Simulation summary

[r2SCAN] sodium trithiophosphate (Na3POS3) (space group Cmc21), (100) slab, outermost layer Na, subsurface S: outward displacement of the outermost Na atoms relative to the slab centre = -0.27 Å
[r2SCAN] Cu2GaAlO4 (space group P-3m1), (10-11) surface, ending in half a plane of Ga over O: outward displacement of the outermost Ga atoms relative to the slab centre = -0.26 Å